Computed values

bare Cu(111), ordered monolayer of the phosphonic acid C8H19O3P (R-PO(OH)2 → RPO3H* + ½ H2, R = octyl), 5.21 molecules per nm², 2 per cell
functional: rev-vdW-DF2
remark: this kind of calculation missed its lab check
monolayer thickness (from the uncoated surface's top atom to the molecules', not counting H): 12.4 Å

bare monoclinic HfO2(-111), ordered monolayer of the phosphonic acid C11H25O4P (R-PO(OH)2 → RPO3H* + H*, R = 11-hydroxyundecyl, H* on a surface anion), 2.29 molecules per nm², 1 per cell
functional: rev-vdW-DF2
remark: this kind of calculation missed its lab check; protons moved, so the layer isn't quite the equation's product
monolayer thickness (from the uncoated surface's top atom to the molecules', not counting H): 8.2 Å

surface-hydroxylated alpha-Al2O3(0001) with bridged OH groups at an areal density of 15.3 nm⁻², ordered monolayer of the silanetriol C10H7F17O3Si (O-H* + R-Si(OH)3 → O-Si(OH)2R* + H2O, R = 1H,1H,2H,2H-perfluorodecyl), 2.56 molecules/nm², 1 per cell
functional: rev-vdW-DF2
remark: this kind of calculation missed its lab check; the silanes aren't cross-linked
monolayer thickness (from the uncoated surface's top atom to the molecules', not counting H): 11.0 Å